* ZrMoSi4C6 (Pmm2): MACE-MPA-0 (machine-learned potential) heat of formation -0.08 eV/atom
* Ti$_3$MoC$_2$N$_2$ (P4mm): SCAN density of states within about 0.2 eV of the Fermi energy 0.415 states/eV per atom
* Ca$_2$Pt$_2$Sn (Immm): WC density of states within about 0.2 eV of the Fermi energy 0.505 states/eV per atom
* Be$_2$C$_3$ (Pnnm): vdW-DF3-opt1 V/N 8.1 Å^3/atom
* Fe$_3$PbSn$_2$ (P6/mmm): rev-vdW-DF2 (remark: not the ground state) V/N 18.1 Å^3/atom
* RhAl$_3$ (Cmcm), on the lattice of AgAl3: r2SCAN avg. NN distance r$_{NN}$ 2.717 Å, avg. NN distance at the Rh site (12 neighbors) 2.842 Å
* Sr$_3$As$_2$ (P-3m1): HSE06 (remark: doubtful: it relaxed to a cell whose proportions differ from the given one's by over 8%) heat of formation -1.24 eV/atom; vs expt.: Sr3As2 (phase not stated): formation enthalpy = -147.3 kcal/mol (298 K)
* Hf3TiCN3 (P4/mmm): r2SCAN density of states within about 0.2 eV of the Fermi energy 0.305 states/eV per atom
* AgCN (P6mm): optB88-vdW (remark: doubtful: it relaxed to a cell whose proportions differ from the given one's by over 8%) V/N 17.8 Å^3/atom
* Zr$_2$Al (I4/mcm): LDA density of states within about 0.2 eV of the Fermi energy 1.181 states/eV per atom
* Pd$_2$InHf (P4/mmm), on the lattice of Pd2InAl: HSE06 density of states within about 0.2 eV of the Fermi energy 0.457 states/eV per atom, avg. Fermi velocity v$_F$ 6.019 10⁵ m/s
* WRu2Cu (Fm-3m): PET-OMAD-S (machine-learned potential) (remark: without LO-TO splitting) maximum zone-center phonon frequency (no LO-TO splitting) 214 1/cm